Simulation summary

crystal & symmetry & functional & remark & formation energy [eV atom⁻¹] \\
\hline
ordered PbHgS$_{1.5}$Se$_{0.5}$ & R3m, rhombohedral & MS1 & doubtful: it includes the strain energy of another functional's geometry & -0.20 \\